Task: estimate the PET-OMat-S (machine-learned potential) result for a two-dimensional crystal of gallium sulfide GaS.
Answer: lowest optical phonon at the zone centre (negative if imaginary) 67.59 cm⁻¹

Task: estimate the r2SCAN result for the Ir-Ag compound IrAg<sub>3</sub> in Cmmm (P = 4 GPa).
Answer: volume 16 Å³/atom

Q: What does SevenNet-l3i5 (machine-learned potential) give for the hafnium niobium carbide Hf<sub>5</sub>Nb<sub>3</sub>C<sub>8</sub> in P4/mmm (ordered P4/mmm structure with 50% unlike-atom pairs)?
A: The formation energy is -0.8 eV/atom.

Q: What does PBE+D3(BJ) give for the tin magnesium oxide SnMgO<sub>2</sub> in P4mm (remark: doubtful)?
A: The hole mass (harmonic mean over directions) is 1.643 m_e.

Task: estimate the PET-OMat-S (machine-learned potential) result for ZrSiCSn in Pmm2.
Answer: volume 19 Å³/atom

Q: What does optB86b-vdW give for GeZrO<sub>4</sub> in P-4m2 (remark: doubtful)?
A: The hole mass (harmonic mean over directions) is 1.570 m_e.

Task: estimate the PBE result for the copper nickel sulfide CuNiS<sub>2</sub> in P-6m2.
Answer: volume 16 Å³/atom

Q: What does MACE-MPA-0+D3(BJ) (machine-learned potential) give for MgZnO2 in P3m1 (+3.6% biaxial strain in the (0001) plane)?
A: The volume is 12 Å³/atom.

Task: estimate the LDA+SOC result for the Na-In compound Na<sub>3</sub>In in Fm-3m.
Answer: density of states within about 0.2 eV of the Fermi level 0.575 states/eV per atom and mean Fermi velocity 6.210 10⁵ m/s

Task: estimate the rev-vdW-DF2 result for GeGa<sub>2</sub>Te<sub>4</sub> in R-3m.
Answer: lattice constant a 4.092 Å, lattice constant c 39.39 Å, density 6.299 g/cm³, mean distance to the nearest neighbour 2.815 Å, shortest distance from Ge to its first shell of neighbours 2.915 Å and longest distance from Ge to its first shell of neighbours 2.915 Å

Task: estimate the optB86b-vdW result for AlB3P4 in Amm2.
Answer: hole mass (harmonic mean over directions) 0.499 m_e

Q: What does PET-OMat-S (machine-learned potential) give for the hafnium tungsten niobium carbide HfWNbC<sub>3</sub> in P3m1?
A: The lowest optical phonon at the zone centre (negative if imaginary) is 87.15 cm⁻¹.